| compound | space group | system | method | mean density of states in a window of roughly ±0.2 eV centred on E_F [states/eV per atom] |
|---|---|---|---|---|
| TaNbC | P3m1 | (11-20) surface, 4.7 Å film | DFT-PBE | 0.825 |